Simulation summary

According to LDA, Al2SbAs (space group #115) (P222 atomic arrangement) (remark: doubtful: it includes the strain energy of another functional's geometry) has an energy relative to the P-4m2 order of 0.002 meV/atom.
At the PBEsol level, CuPt-ordered Ga2PAs (space group R3m) shows an energy relative to the P-4m2 order of 1.725 meV/atom.
According to PBEsol, HZO (space group #5) has an energy relative to the P-4m2 order of -0.459 meV/atom.
According to MACE-MPA-0 (machine-learned potential), SnSi3Ge4 (space group #121) has an energy relative to the P-4m2 order of 2.589 meV/atom.
At the LDA level, GaAl3Sb4 (space group #121) shows an energy relative to the P-4m2 order of 0.719 meV/atom.
At the PBE level, HfZr3O8 (space group #121) (remark: doubtful: it includes the strain energy of another functional's geometry) shows an energy relative to the P-4m2 order of -0.155 meV/atom.
At the revPBE level, Al2PAs (space group #160) (remark: doubtful: it includes the strain energy of another functional's geometry) shows an energy relative to the P-4m2 order of 1.581 meV/atom.
According to PET-OMAD-S (machine-learned potential), PbSiGe2 (space group #115) (P222 atomic arrangement) has an energy relative to the P-4m2 order of -0.154 meV/atom.
At the PBE level, LaY3Al8 (space group #122) shows an energy relative to the P-4m2 order of -1.221 meV/atom.
At the LDA level, Ga2PN (space group #115) (P222 atomic arrangement) shows an energy relative to the P-4m2 order of 0.001 meV/atom.
At the r2SCAN level, InGa3Sb4 (space group #121) (I-42m atomic arrangement) shows an energy relative to the P-4m2 order of -1.548 meV/atom.
At the PET-OMat-S+D3(BJ) (machine-learned potential) level, lithium tetraiodoaluminate (space group #11) shows an energy relative to the P-4m2 order of -158.2 meV/atom.
According to HSE03, AlGaAs2 (space group F-43m) (remark: doubtful: it includes the strain energy of another functional's geometry) has an energy relative to the P-4m2 order of -0.487 meV/atom.
At the PBE level, Mg2SSe (space group #160) shows an energy relative to the P-4m2 order of 2.279 meV/atom.
At the PET-OMat-S (machine-learned potential) level, In4PAs3 (space group #24) shows an energy relative to the P-4m2 order of -0.918 meV/atom.
At the HSE03 level, Cs2Pb2Cl3Br3 (space group Pmmm) (remark: doubtful: it includes the strain energy of another functional's geometry) shows an energy relative to the P-4m2 order of -6.190 meV/atom.
According to PBE, RbYCdN2 (space group #46) (remark: doubtful: it includes the strain energy of another functional's geometry) has an energy relative to the P-4m2 order of 95.53 meV/atom.
According to optB88-vdW, GaAlSb2 (space group R3m) (remark: doubtful: it includes the strain energy of another functional's geometry) has an energy relative to the P-4m2 order of -1.226 meV/atom.
According to PBEsol, InGaSb2 (space group Ima2) has an energy relative to the P-4m2 order of 3.027 meV/atom.
According to RPBE, Al2PSb (space group #216) (remark: doubtful: it includes the strain energy of another functional's geometry) has an energy relative to the P-4m2 order of 13.93 meV/atom.
At the r2SCAN+rVV10 level, HgCdTe2 (space group #160) (remark: doubtful: it includes the strain energy of another functional's geometry) shows an energy relative to the P-4m2 order of -1.168 meV/atom.
According to PBE, Zn2SSe (space group #160) has an energy relative to the P-4m2 order of 2.481 meV/atom.
At the Stillinger-Weber (force field) level, CdZnS2 (space group #216) shows an energy relative to the P-4m2 order of 7.931 meV/atom.
According to PBE+D3, AlInSb2 (space group #216) has an energy relative to the P-4m2 order of 7.959 meV/atom.
At the PBE level, GaAlN2 (space group F-43m) shows an energy relative to the P-4m2 order of 3.984 meV/atom.